Calculations on hexagonal ScRu6Ge6 (space group P6/mmm, No. 191) with r²SCAN yield a total magnetic moment per atom of 0.00 μB/atom.
With r²SCAN, we obtain for V4MnRu (space group P4/mmm) a total magnetic moment per atom of 0.00 μB/atom.
Calculations on triclinic CrV3S6 (space group P1, No. 1) with r²SCAN yield a total magnetic moment per atom of 0.90 μB/atom.
With r2SCAN+U, we obtain for triclinic Cs2Li2FeO4 (space group P-1, No. 2) a total magnetic moment per atom of 0.00 μB/atom.